Computed values

Within MACE-MPA-0+D3(BJ) (machine-learned potential), a 2D sheet of SSe5Sn2Zr is found to have a mixing energy relative to isostructural ZrSn2S6 and ZrSn2Se6 sheets of -7.680 meV/atom.

Within MACE-MPA-0+D3(BJ) (machine-learned potential), a 2D sheet of S3Se3Sn2Zr is found to have a mixing energy relative to isostructural ZrSn2S6 and ZrSn2Se6 sheets of -4.285 meV/atom.